We ran PBEsol on r2SCAN geometries on dissolved Hf in Os in P63/mmc (remark: the same calculation in r2SCAN missed its lab check on differences between solutes) and found that its equilibrium activation energy of diffusion by vacancies, from its most stable site is 6.28 eV. When rhodium impurity atoms dissolved in Ag in Fm3̄m is calculated with PBEsol on r2SCAN geometries (remark: the same calculation in r2SCAN missed its lab check on differences between solutes), the equilibrium activation energy of diffusion by vacancies, from its most stable site is 2.29 eV.